DFT results

tetragonal Pb$_3$TlCa$_4$ (P4/mmm) by DFT (r2SCAN) -> ρ$_{calc}$ 6.87 g/cm³, energy relative to competing phases 17 meV atom⁻¹, cohesion energy 2.98 eV/atom, DOS at the Fermi level 0.50 per eV per atom
rhombohedral CaGe$_2$As$_2$ (R-3m) by HSE06+D3 -> ρ$_{calc}$ 5.26 g/cm³, energy relative to competing phases 71 meV atom⁻¹
tetragonal BeZnO$_2$ (P-4m2) by DFT (r2SCAN) -> ρ$_{calc}$ 4.86 g/cm³, cohesion energy 4.94 eV/atom
tetragonal GaPrLi$_2$S$_4$ (I-42m) by DFT (r2SCAN) -> ρ$_{calc}$ 3.71 g/cm³, energy relative to competing phases 33 meV atom⁻¹
monoclinic PtSe$_4$ (P2$_1$/c) by r2SCAN+rVV10 -> ρ$_{calc}$ 7.46 g/cm³, energy relative to competing phases 64 meV atom⁻¹, cohesion energy 3.59 eV/atom, DOS at the Fermi level 0.21 per eV per atom
cubic PdFe$_3$ (Fm-3m) by DFT (r2SCAN) -> ρ$_{calc}$ 8.82 g/cm³, energy relative to competing phases 84 meV atom⁻¹, cohesion energy 4.51 eV/atom, DOS at the Fermi level 0.61 per eV per atom
K2Ba3Ta2W2O15 (P-3m1) by DFT (r2SCAN) -> ρ$_{calc}$ 7.08 g/cm³, energy relative to competing phases 18 meV atom⁻¹, cohesion energy 6.34 eV/atom
trigonal WV$_2$O$_6$ (P-31m) by r2SCAN+U -> ρ$_{calc}$ 6.85 g/cm³; vs experimental value: WV2O6 (trirutile, P42/mnm): density = 6.64 g/cm³ (powder, X-ray density)
Sr3RhH4O (P4/mmm) by r2SCAN+rVV10 -> ρ$_{calc}$ 4.93 g/cm³, cohesion energy 3.69 eV/atom, DOS at the Fermi level 0.055 per eV per atom
trigonal SbB$_3$N$_3$ (P3) by r2SCAN+rVV10 -> ρ$_{calc}$ 3.34 g/cm³, energy relative to competing phases 32 meV atom⁻¹, cohesion energy 6.33 eV/atom
monoclinic Np$_3$O$_8$ (Pm) by DFT (r2SCAN) -> ρ$_{calc}$ 8.44 g/cm³, energy relative to competing phases 58 meV atom⁻¹, cohesion energy 6.39 eV/atom
tetragonal Sn$_4$S$_5$ (I4/m) by DFT (r2SCAN) -> ρ$_{calc}$ 4.79 g/cm³, energy relative to competing phases 108 meV atom⁻¹, cohesion energy 3.47 eV/atom, DOS at the Fermi level 0.38 per eV per atom
orthorhombic Ca$_3$B$_7$C$_{13}$ (Pmm2) by DFT (r2SCAN) -> ρ$_{calc}$ 2.20 g/cm³, energy relative to competing phases 60 meV atom⁻¹, cohesion energy 6.70 eV/atom, DOS at the Fermi level 0.16 per eV per atom
rhombohedral Nb$_5$C$_4$N (R3m) by DFT (r2SCAN) -> ρ$_{calc}$ 7.86 g/cm³, energy relative to competing phases 39 meV atom⁻¹, cohesion energy 7.48 eV/atom, DOS at the Fermi level 0.33 per eV per atom
tetragonal Cu$_4$Mg$_4$LiGe$_4$ (P-42m) by r2SCAN+rVV10 -> ρ$_{calc}$ 5.28 g/cm³, energy relative to competing phases 70 meV atom⁻¹, cohesion energy 3.37 eV/atom, DOS at the Fermi level 0.25 per eV per atom
La3YW4B16 (Pm) by DFT (r2SCAN) -> ρ$_{calc}$ 8.63 g/cm³, energy relative to competing phases 33 meV atom⁻¹, cohesion energy 6.64 eV/atom
tetragonal Al$_3$Co$_2$Mn$_5$V$_2$ (I-4m2) by DFT (r2SCAN) -> ρ$_{calc}$ 6.27 g/cm³, energy relative to competing phases 64 meV atom⁻¹, cohesion energy 4.12 eV/atom, DOS at the Fermi level 0.47 per eV per atom
trigonal Mg$_2$Sb$_3$B$_4$F$_{25}$ (P3) by r2SCAN+rVV10 -> ρ$_{calc}$ 3.64 g/cm³, energy relative to competing phases 16 meV atom⁻¹, cohesion energy 4.76 eV/atom
hexagonal Pt$_3$La$_7$ (P6$_3$mc) by DFT (r2SCAN) -> ρ$_{calc}$ 8.43 g/cm³, energy relative to competing phases -22 meV atom⁻¹, cohesion energy 5.30 eV/atom, DOS at the Fermi level 0.99 per eV per atom
tetragonal InTlRb$_2$Se$_4$ (I-42m) by DFT (r2SCAN) -> ρ$_{calc}$ 5.34 g/cm³, energy relative to competing phases 10 meV atom⁻¹, cohesion energy 2.97 eV/atom
rhombohedral Mn$_3$Ag$_4$O$_8$ (R-3m) by r2SCAN+U -> ρ$_{calc}$ 6.68 g/cm³, energy relative to competing phases 51 meV atom⁻¹
monoclinic FeMn$_4$S$_5$ (C2/m) by DFT (r2SCAN) -> ρ$_{calc}$ 4.01 g/cm³, energy relative to competing phases 119 meV atom⁻¹, cohesion energy 4.12 eV/atom, DOS at the Fermi level 0.41 per eV per atom
trigonal Rh$_3$Bi$_3$O$_{11}$ (P-3m1) by DFT (r2SCAN) -> ρ$_{calc}$ 8.92 g/cm³, energy relative to competing phases 102 meV atom⁻¹, cohesion energy 4.21 eV/atom, DOS at the Fermi level 0.49 per eV per atom
AgCuO2 (R-3m) by r2SCAN+U -> ρ$_{calc}$ 7.21 g/cm³, energy relative to competing phases 25 meV atom⁻¹